| Crystal | Space group | Method | Result |
|---|---|---|---|
| monoclinic Th5SiSb3 | No. 8 | r2SCAN+rVV10 | net moment 0.00 μB/atom |
| hexagonal ZnLiSi | No. 194 | r²SCAN | net moment 0.00 μB/atom |
| TcCdB4 | Pbam | r2SCAN, Reuss's bound at 300 K | Reuss bulk modulus at 300 K by r2SCAN 206.3 GPa |
| monoclinic InTeCl (indium telluride chloride) | No. 14 | r2SCAN+rVV10 | density-of-states mass of the electrons 2.59 mₑ; electron mass in the lightest direction 0.84 mₑ; electron mass in the heaviest direction 3.24 mₑ; electrons' distance to the next band at their edge 0.13 eV; density-of-states mass of the holes 1.98 mₑ; hole mass in the lightest direction 0.53 mₑ |